Computed values

zinc-blende CdTe in F-43m, Re on Cd's site, net spin 4 μB at charge +1 and 5 μB at charge 0, in a metastable form at charge +1 by HSE06 => (+1/0) thermodynamic transition level above the valence band edge 0.61 eV, (+1/0) thermodynamic transition level below the conduction band edge 0.90 eV
interstitial Au in amorphous La$_2$O$_3$, ensemble mean over amorphous models, lowest-energy site in each by HSE06 on r²SCAN geometries (remark: not checked against measurements; a learned potential made the glass) => (+1/-1) thermodynamic transition level above the valence band edge 2.76 eV
HZO (HfZrO$_4$) in Cmmm, no. 65, interstitial Pd atom by r²SCAN with HSE06 band edges (remark: a lower state may be missing; less sure for a partly filled d or f shell; a charge may not be stable; the host's gap may be too narrow) => (+2/+1) thermodynamic transition level above the valence band edge 2.60 eV, (+2/+1) thermodynamic transition level below the conduction band edge 2.70 eV, (+1/0) thermodynamic transition level above the valence band edge 2.80 eV, (+1/0) thermodynamic transition level below the conduction band edge 2.50 eV
PZT 50/50 (Pb$_2$ZrTiO$_6$) in R3m, no. 160, Ga on the Ti site by HSE06 (remark: a lower state may be missing; the host's gap is unsure; not checked against measurements) => (+3/-1) thermodynamic transition level above the valence band edge 0.38 eV, (+3/-1) thermodynamic transition level below the conduction band edge 3.53 eV
germanium (Ge), Bi on a lattice site next to P on a lattice site, spin magnetic moments of 1 and 0 μB in charge states +1 and 0, respectively by r2SCAN (remark: one charge is never the lowest (negative U); it has rearranged away from the named sites; this method missed its lab check) => (+1/0) thermodynamic transition level above the valence band edge 0.08 eV, (+1/0) thermodynamic transition level below the conduction band edge 0.37 eV
MgZn3Se4 in P-43m, Bi on Mg's site, an ordered alloy by r²SCAN with HSE06 band edges + a polaron self-interaction correction (remark: spin-orbit coupling matters here, and is left out; the host's gap may be too narrow) => (+1/0) thermodynamic transition level above the valence band edge 2.08 eV, (+1/0) thermodynamic transition level below the conduction band edge 0.56 eV
carbon (C) in Fd$\bar{3}$m, no. 227, B on a lattice site next to S on a lattice site, ground-state structure at each charge state q by r2SCAN => (0/-1) thermodynamic transition level above the valence band edge 4.26 eV, pressure dependence of the (0/-1) level above E$_V$, d(E$_T$ − E$_V$)/dP 5 meV/GPa, pressure derivative of the (0/-1) level depth below the conduction-band minimum 0 meV/GPa
gallium nitride (GaN), Be on the Ga site next to Zn on the Ga site, spin magnetic moments of 1 and 0 μB in charge states +1 and 0, respectively by HISS (remark: one charge is never the lowest (negative U); this method missed its lab check) => (+1/0) thermodynamic transition level above the valence band edge 1.00 eV, (+1/0) thermodynamic transition level below the conduction band edge 3.06 eV
Ge4SeS3 in P-1, interstitial Mo, an ordered alloy by r²SCAN+rVV10 with HSE06 band edges (remark: a lower state may be missing; less sure for a partly filled d or f shell; a charge may not be stable) => (+3/+2) thermodynamic transition level above the valence band edge 0.33 eV, (+3/+2) thermodynamic transition level below the conduction band edge 1.28 eV, (-2/-4) thermodynamic transition level above the valence band edge 1.43 eV, (-2/-4) thermodynamic transition level below the conduction band edge 0.19 eV
hafnon (hafnium silicate), Mn on the Hf site, spin magnetic moments of 5 and 4 μB in charge states +2 and +1, respectively by DD-r²SCAN (remark: the spin is unsure) => (+2/+1) thermodynamic transition level above the valence band edge 0.94 eV, (+2/+1) thermodynamic transition level below the conduction band edge 7.64 eV
ferroelectric LiTaO3 in R3c, Pd on Ta's site by r²SCAN with HSE06 band edges (remark: less sure for a partly filled d or f shell; a charge may not be stable; the host's gap is unsure) => (+2/+1) thermodynamic transition level above the valence band edge 1.06 eV, (+2/+1) thermodynamic transition level below the conduction band edge 4.37 eV, (-1/-2) thermodynamic transition level above the valence band edge 3.26 eV, (-1/-2) thermodynamic transition level below the conduction band edge 2.18 eV, (-2/-3) thermodynamic transition level above the valence band edge 3.44 eV, (-2/-3) thermodynamic transition level below the conduction band edge 2.00 eV
bixbyite In2O3 in Ia-3, Mg on In's site next to a vacancy of In, on the In site with 6 O neighbours at a mean 2.18 Å and the In site with 6 O neighbours at a mean 2.19 Å, net spin 0 μB at charge -2 and 1 μB at charge -3, in a metastable form at charge -2 by HISS (remark: one charge is never the lowest (negative U); the pair isn't bound at some charges; this method missed its lab check) => (-2/-3) thermodynamic transition level above the valence band edge 2.73 eV, (-2/-3) thermodynamic transition level below the conduction band edge 0.81 eV
Ru_W–H_ad complex in free-standing monolayer 2H-WS$_2$ by dielectric-dependent range-separated hybrid r²SCAN (remark: such values missed their lab check) => (+1/0) thermodynamic transition level above the valence band edge 1.30 eV, (+1/0) thermodynamic transition level below the conduction band edge 1.63 eV, defect level ε(+1/0) with respect to the vacuum level -5.13 eV, (0/-1) thermodynamic transition level above the valence band edge 2.21 eV, (0/-1) thermodynamic transition level below the conduction band edge 0.72 eV, defect level ε(0/-1) with respect to the vacuum level -4.22 eV
H atom at an interstitial site inside a suspended 1T-PtS$_2$ monolayer by HSE06 (remark: the same atoms are lower as another defect; such values missed their lab check) => (+1/0) thermodynamic transition level above the valence band edge 0.53 eV, (+1/0) thermodynamic transition level below the conduction band edge 2.16 eV, defect level ε(+1/0) with respect to the vacuum level -6.49 eV, (0/-1) thermodynamic transition level above the valence band edge 1.61 eV, (0/-1) thermodynamic transition level below the conduction band edge 1.07 eV, defect level ε(0/-1) with respect to the vacuum level -5.40 eV
interstitial Ta in amorphous Al$_2$O$_3$, ensemble mean over amorphous models, lowest-energy site in each by r2SCAN (remark: not checked against measurements; a learned potential made the glass) => (+4/+3) thermodynamic transition level above the valence band edge 1.93 eV, (+3/+2) thermodynamic transition level above the valence band edge 2.64 eV, (+2/+1) thermodynamic transition level above the valence band edge 3.38 eV, (+1/0) thermodynamic transition level above the valence band edge 3.64 eV
silicon (Si), Au on a lattice site next to an interstitial H atom, ground-state structure at each charge state q by r2SCAN (remark: the spin is unsure) => (+1/0) thermodynamic transition level above the valence band edge 0.08 eV, pressure dependence of the (+1/0) level above E$_V$, d(E$_T$ − E$_V$)/dP -1 meV/GPa, pressure derivative of the (+1/0) level depth below the conduction-band minimum -16 meV/GPa
Ca on W's site in free-standing monolayer 2H-WSe2 by dielectric-dependent range-separated hybrid r²SCAN (remark: such values missed their lab check) => (+1/0) thermodynamic transition level above the valence band edge 0.31 eV, (+1/0) thermodynamic transition level below the conduction band edge 2.27 eV, defect level ε(+1/0) with respect to the vacuum level -5.46 eV, (0/-1) thermodynamic transition level above the valence band edge 1.15 eV, (0/-1) thermodynamic transition level below the conduction band edge 1.43 eV, defect level ε(0/-1) with respect to the vacuum level -4.62 eV
interstitial O in amorphous In-Ga-Zn-O with an In:Ga:Zn atomic ratio of 1:1:4, site whose q = 0 optimized structure is a peroxide, cation distances 2.00 Å (Zn) and 2.20 Å (In) for one O, 1.97 and 1.99 Å (both Zn) for the other by HSE06 (remark: a learned potential made the glass; not checked against measurements, and a related check on crystals missed; one site in one model; includes a lasting rearrangement of the glass) => (0/-2) thermodynamic transition level above the valence band edge 1.44 eV
gallium aluminum phosphide Ga$_3$AlP$_4$ in P$\bar{4}$3m, no. 215, Mg on the Al site, chemically ordered alloy by r²SCAN with HSE06 band edges + a hydrogenic model with r²SCAN's band mass (remark: this method missed its lab check) => (0/-1) thermodynamic transition level above the valence band edge 0.08 eV, (0/-1) thermodynamic transition level below the conduction band edge 2.21 eV
bixbyite scandium oxide, Ce on the Sc site, substitutional site 8a, coordination number 6 with O ligands, mean bond length at the site 2.12 Å by DD-RSH-CAM (remark: less sure for a partly filled d or f shell; the host's gap may be too wide; not checked against measurements) => (+1/0) thermodynamic transition level above the valence band edge 4.24 eV, (+1/0) thermodynamic transition level below the conduction band edge 3.04 eV
α-quartz SiO2 in P3221, Ge on Si's site next to Sn on Si's site, net spin 1 μB at charge -1 and 0 μB at charge -2 by DD-r²SCAN (remark: the same atoms are lower as another defect) => (-1/-2) thermodynamic transition level above the valence band edge 8.37 eV, (-1/-2) thermodynamic transition level below the conduction band edge 2.21 eV
ordered inverse spinel zinc orthostannate in P4$_1$22, no. 91, Na on the Sn site by DD-RSH-CAM (remark: a charge may not be stable; the host's gap may be too wide) => (0/-1) thermodynamic transition level above the valence band edge 3.01 eV, (0/-1) thermodynamic transition level below the conduction band edge 1.77 eV, (-1/-2) thermodynamic transition level above the valence band edge 3.10 eV, (-1/-2) thermodynamic transition level below the conduction band edge 1.68 eV
3C-silicon carbide, Si self-interstitial, spin magnetic moments of 0 and 1 μB in charge states +4 and +3, respectively by HISS (remark: this method missed its lab check) => (+4/+3) thermodynamic transition level above the valence band edge 1.92 eV, (+4/+3) thermodynamic transition level below the conduction band edge 0.83 eV
S on Sb's site in free-standing monolayer antimonene (buckled honeycomb) by dielectric-dependent range-separated hybrid r²SCAN (remark: such values missed their lab check) => (+1/0) thermodynamic transition level above the valence band edge 0.87 eV, (+1/0) thermodynamic transition level below the conduction band edge 1.66 eV, defect level ε(+1/0) with respect to the vacuum level -4.76 eV, (0/-1) thermodynamic transition level above the valence band edge 1.89 eV, (0/-1) thermodynamic transition level below the conduction band edge 0.64 eV, defect level ε(0/-1) with respect to the vacuum level -3.74 eV
silicon carbodiimide nitride (Si$_2$CN$_4$) in Aea2, no. 41, Y on the Si site by DD-RSH-CAM (remark: the carriers may be the host's own; a charge may not be stable; this method missed its lab check) => (+3/+2) thermodynamic transition level above the valence band edge 1.47 eV, (+3/+2) thermodynamic transition level below the conduction band edge 5.99 eV, (+2/0) thermodynamic transition level above the valence band edge 1.54 eV, (+2/0) thermodynamic transition level below the conduction band edge 5.92 eV
beta-gallium oxide, N on the O site next to an interstitial H atom, 3-fold Ga-coordinated O site, mean distance 1.87 Å, total magnetic moment 1 μB for q = +1 and 0 μB for q = 0, metastable configuration for q = 0 by HISS (remark: one charge is never the lowest (negative U); this method missed its lab check) => (+1/0) thermodynamic transition level above the valence band edge 3.34 eV, (+1/0) thermodynamic transition level below the conduction band edge 2.05 eV
α-arsenic telluride in C2/m, no. 12, Li on the As site, Wyckoff position 4i, 3-fold coordinated by Te, average bond length 2.67 Å by DD-RSH-CAM (remark: spin-orbit coupling matters here, and is left out; this method missed its lab check) => (0/-2) thermodynamic transition level above the valence band edge 0.07 eV, (0/-2) thermodynamic transition level below the conduction band edge 0.53 eV
GeSi$_3$ in P$\bar{4}$m2, no. 115, Ni on the Ge site, chemically ordered alloy by r²SCAN with HSE06 band edges (remark: less sure for a partly filled d or f shell; this method missed its lab check) => (+1/0) thermodynamic transition level above the valence band edge 0.12 eV, (+1/0) thermodynamic transition level below the conduction band edge 0.80 eV
zinc-blende GaP in F-43m, P on Ga's site, net spin 1 μB at charge +1 and 0 μB at charge 0 by DD-r²SCAN => (+1/0) thermodynamic transition level above the valence band edge 1.29 eV, (+1/0) thermodynamic transition level below the conduction band edge 1.06 eV
magnesium aluminate spinel, Gd on the Al site by DD-RSH-CAM (remark: a charge may not be stable; the host's gap may be too wide; 4f levels left out) => (-1/-2) thermodynamic transition level above the valence band edge 9.04 eV, (-1/-2) thermodynamic transition level below the conduction band edge 0.19 eV
GaAl3P4 in P-43m, interstitial Pt, an ordered alloy by DD-RSH-CAM (remark: a lower state may be missing; spin-orbit coupling matters here, and is left out; less sure for a partly filled d or f shell; this method missed its lab check) => (+1/0) thermodynamic transition level above the valence band edge 0.56 eV, (+1/0) thermodynamic transition level below the conduction band edge 1.90 eV
oxygen ad-atom on a free-standing SnO sheet one layer thick by r²SCAN+rVV10 + SOC (remark: at one charge the adatom has sunk in, nearly as a split interstitial; one charge is never the lowest in HSE06 (negative U); such values missed their lab check) => (-1/-2) thermodynamic transition level above the valence band edge 2.17 eV, (-1/-2) thermodynamic transition level below the conduction band edge 1.24 eV, defect level ε(-1/-2) with respect to the vacuum level -3.70 eV